First-principles data

Formula; Case; Theory; Remark; Film energy relative to the polar orthorhombic phase (Pca2_1) film [meV per formula unit]
tetragonal (P42/nmc) ZrO2 with uncompensated O vacancies on 3.12% of the O sites; clamped to the polar phase's (001) plane at 0% biaxial strain, in its own lowest orientation, Zr32O62 cell; r²SCAN; the same calculation in r2SCAN+rVV10 missed its lab check; 27.5
P42/nmc tetragonal Hf0.5Zr0.5O2 containing 12.5% titanium on the metal sites; clamped to the polar phase's (111) plane at -2% biaxial strain, in its own lowest orientation, one quasi-random Hf14Zr14Ti4O64 cell; PBEsol; "the same calculation in r2SCAN+rVV10 missed its lab check; the tetragonal cell is distorted, and is tetragonal only on average"; 1.3
antipolar orthorhombic (Pbca) HfO2 with Sc on 6.25% of the cation sites and compensating vacancies on 1.56% of the O sites; clamped to the polar phase's (111) plane at -3% biaxial strain, in its own lowest orientation, one quasi-random Hf30Sc2O63 cell; r2SCAN+rVV10; not checked against measurements; -29.9
polar orthorhombic (Pca21) Hf0.5Zr0.5O2 with Al on 6.25% of the cation sites and Ta on 6.25% of the cation sites; clamped to the polar phase's (001) plane at 0% biaxial strain, in its own lowest orientation, one quasi-random Hf14Zr14Al2Ta2O64 cell; r2SCAN+rVV10; not checked against measurements; 0.0